Within PBE0-D3(BJ)/SMD//B3LYP-D4 with 12 explicit outer waters, the aqueous half-reaction [WO2(OH)2(H2O)2] + e⁻ ⇌ [WO(OH)4(H2O)]⁻ (remark: the method's mean absolute error on like measurements is 0.19 V) is found to have a standard half-cell reduction potential versus SHE of -0.76 V.
Within ωB97M-V/SMD//B3LYP-D4 with 12 explicit outer waters, the aqueous half-reaction [Au(OH)2(H2O)2]⁺ + 2 H⁺ + 2 e⁻ ⇌ [Au(H2O)2]⁺ + 2 H2O (remark: the method's mean absolute error on like measurements is 0.19 V) is found to have a standard half-cell reduction potential versus SHE of 1.32 V.
the aqueous half-reaction [SeO4]²⁻ + 2 H⁺ + 2 e⁻ ⇌ [SeO3]²⁻ + H2O was studied in PBE0-D3(BJ)/SMD//B3LYP-D4 with 12 explicit outer waters (remark: the method's mean absolute error on like measurements is 0.19 V), where its standard half-cell reduction potential versus SHE equals 0.72 V.
Within ωB97M-V/C-PCM//B3LYP-D4 with no outer waters and a literature proton hydration energy, the aqueous half-reaction [Cu(NO2)(H2O)5]⁺ + e⁻ ⇌ [Cu(NO2)(H2O)3] + 2 H2O (ligand, in any protonation state: nitrite) (remark: the same calculation in ωB97M-V/SMD missed its lab check) is found to have a standard half-cell reduction potential versus SHE of 0.68 V.